Task: estimate the rev-vdW-DF2 result for an adlayer of NiCp on Al-terminated NiAl(100) (1.49 nm² cell) (remark: not checked against measurements; a forced packing, past saturation).
Answer: E_form per adsorbate (mean, 5.4 nm⁻², reference states Ni(s), CH4(g), H2(g)) 5.14 eV